Simulation summary

HSE06 ΔSCF run on amorphous HfO2 on amorphous InGa3Zn2O8, In atom (bonded to 4 O at 2.09 to 2.36 Å and 1 In at 2.99 Å; 1.9 Å from the defect's centre; 3.5 Å into the amorphous InGa3Zn2O8 from the interface) at an O vacancy (charge 0; 4.1 Å into the amorphous InGa3Zn2O8 from the interface) in a stack (remark: atoms' shifts narrowly missed their lab check; one small model of the interface; includes a wider rearrangement of the stack) finished: ΔE_B(In 3d) relative to the same atom in the defect-free system = -0.38 eV
HSE06 on r²SCAN geometries run on amorphous InGaZnO4, H atom (neighbours Zn at 1.71 Å (which has 4 O), In at 1.93 Å (6 O); nearest O at 2.53 and 2.61 Å) at interstitial H (charge -1; as H on metal; nearest metals Zn at 1.7 Å, In at 1.9 Å, Zn at 2.4 Å, In at 3.1 Å and Ga at 3.5 Å) (remark: such values missed their lab check, which had only other elements; a learned potential made the glass; usually not the lowest form at this charge) finished: ²H quadrupole coupling constant C_Q = 0.074 MHz, EFG asymmetry parameter η = 0.08